Computed values

I-42d magnesium silicon arsenide (110)/I-42d silver gallium selenide (110) interface, lattice match 2 by r2SCAN+rVV10 with dielectric-dependent hybrid r2SCAN band edges (remark: this method missed its lab check) → valence band offset of MgSiAs<sub>2</sub> with respect to AgGaSe<sub>2</sub> 0.22 eV, conduction band offset of MgSiAs<sub>2</sub> with respect to AgGaSe<sub>2</sub> 0.59 eV